DFT results

[r²SCAN] orthorhombic Ti₃ZnO (#63): reflectance at 450 nm = 51 %, reflectance at 550 nm = 54 %, reflectance at 633 nm = 54 %, reflectance at 650 nm = 54 %
[r²SCAN] hexagonal Zr₆RhSn₂ (#189): DOS(E_F) (with SOC) = 0.92 per eV per atom
[HSE06] orthorhombic MgMnF₄ (#65): largest magnitude of the magnetisation integrated over one Mn-centred atomic sphere = 4.28 Bohr magnetons
[r²SCAN] hexagonal CaAgAs (#189): bulk modulus B = 67 GPa
[r²SCAN] Y2NiGe3 (Pmm2): average Bader charge of Y = 1.70 e, average Bader charge of Ni = -0.77 e, average Bader charge of Ge = -0.88 e
[r²SCAN] hexagonal Y₂Co₃Ge (#194): (ρλ)_max (worst transport axis) = 31.7 ×10⁻¹⁶ Ω m², spin polarization of the current = 7 %
[r²SCAN] hexagonal CoRu₃ (#194): C11 = 496 GPa, C12 = 188 GPa, C13 = 162 GPa, C33 = 591 GPa, C44 = 137 GPa
[r²SCAN] hexagonal La₂MgAl₃ (#194): principal EFG component V_zz at the La site = 14.9 ×10²¹ V/m², La quadrupolar asymmetry parameter η_Q = 0.00, magnitude of C_Q(La) = 74.2 MHz, highest pure quadrupole resonance frequency of lanthanum = 15.9 MHz, principal EFG component V_zz at the Mg site = 0.25 ×10²¹ V/m², Mg quadrupolar asymmetry parameter η_Q = 0.00
[HSE06] delta-Gd₂Si₂O₇ (#62): computed minimum direct energy gap = 6.87 eV
[r²SCAN] Tm2Ru3Ge5 (Ibam): Tm 5d electron count per atom (filled states) = 2.1, Tm 5d-band center vs. E_F (occupied states) = -3.08 eV, Ru 4d electron count per atom (filled states) = 7.5, Ru 4d-band center vs. E_F (occupied states) = -2.70 eV, Ge 4s electron count per atom (filled states) = 1.3, Ge 4s-band center vs. E_F (occupied states) = -9.34 eV
[r²SCAN] SrPdAg2In (Imm2): small-sphere absorption in water over the 400–700 nm range = 31 μm²/μm³, small-sphere absorption in water over the 700–1350 nm range = 3.9 μm²/μm³
[r2SCAN+rVV10] triclinic C₁₆H₁₅ClN₂OS (#2): conduction-band density-of-states effective mass = 8.9 m_e, electron effective density of states (Nc) at 300 K = 6.7e+20 cm⁻³, energy difference between the first and second conduction bands = 0.11 eV, effective mass (holes) = 26 m_e, valence band DOS mass = 11 m_e, 300 K effective density of valence-band states N_V = 9.1e+20 cm⁻³